Calculated properties

crystal  space group  system  theory  result
Si₃Ge₃Sn₂  Pm, #6  (1,1) superlattice  DFT-r2SCAN  average bond length from Ge to its 4 closest atoms 2.526 Å; average bond length from Si to its 4 closest atoms 2.476 Å
SiGe  Pmma, #51  (4,4) superlattice  DFT-PBE  average bond length from Ge to its 4 closest atoms 2.453 Å
Mg₂SnGeO₆  Pm, #6  (2,2) superlattice  DFT-PBEsol  average bond length from Ge to its 4 closest atoms 1.854 Å; average bond length from Sn to its 4 closest atoms 2.041 Å